First-principles data

| Formula | Space group | Case | Functional | Remark | Result |
|---|---|---|---|---|---|
| Y adatom on suspended single-layer 1H-MoS₂ with a single Re_Mo substitution | - | - | rev-vdW-DF2 on r²SCAN+rVV10 geometries | the same calculation in r2SCAN+rVV10 missed its lab check; a lower state that displaces an atom of the sheet isn't counted | binding energy (at its deepest site, against the free atom, positive if bound) 3.12 eV; energy relative to an adatom on the pristine sheet (at its deepest site) -0.58 eV |
| La3Rh4Ge4 | Immm | r2SCAN structure, axes a < b < c | DFT (PBEsol) | - | ballistic conductance per area (across the (001) plane) 0.201 ×10¹⁵ S/m²; ballistic conductance per area (across the (100) plane) 0.394 ×10¹⁵ S/m²; ballistic conductance per area (across the (010) plane) 0.357 ×10¹⁵ S/m²; ballistic conductance per area (across the (110) plane) 0.374 ×10¹⁵ S/m²; ballistic conductance per area (across the (101) plane) 0.393 ×10¹⁵ S/m²; ballistic conductance per area (across the (011) plane) 0.354 ×10¹⁵ S/m² |